Computed values

r2SCAN meta-GGA predicts that BaCdPF [P4/nmm] has an electrons per atom (filled shells, F 2p) of 5.7 and a band centre from the valence band top (filled shells, F 2p) of -5.40 eV.
r2SCAN meta-GGA gives Rb2BeO2 [C2/m] an electrons per atom (filled shells, Rb 4p) of 5.9, a band centre from the valence band top (filled shells, Rb 4p) of -10.30 eV, an electrons per atom (filled shells, O 2p) of 5.2 and a band centre from the valence band top (filled shells, O 2p) of -1.39 eV.